compound & space group & case & functional & ionization energy [eV] \\
\hline
hexagonal Zn$_2$GaO$_2$N & P6$_3$mc, No. 186 & (10$\bar{1}$0) facet & r2SCAN+rVV10 & 5.26 \\